First-principles data

a-InGaZnO4 (cooling rate 270 K/ps), O atom (bonded to 2 In and 1 Ga at 1.82 to 2.20 Å), defect-free, melt-quenched sample 4; r2SCAN with semicore states (remark: such values missed their lab check; a learned potential made the glass; the sign means little, as η is near 1); nuclear quadrupole coupling constant C_Q of ¹⁷O: 5.04 MHz